| Crystal | Space group | System | Theory | Volume [Å3/atom] |
|---|---|---|---|---|
| Mg2SeTe | P3m1 | at 4.5 GPa | PET-OMAD-S (machine-learned potential) | 26.9 |